We ran r²SCAN on Mg2Pd5 (space group C2/c) and found that its bulk elastic modulus is 134 GPa.